Crystal & Symmetry & Functional & Calculated E_g (direct) [eV] \\
\hline
C7H7BrO4 & P-1 & rVV10 & 2.617 \\